Calculated properties

formula & space group & theory & remark & N(E) within ~0.2 eV of E$_F$ [states/eV per atom] \\
\hline
Rh$_8$Ga & I4/mmm & DFT (r2SCAN) & doubtful & 1.503 \\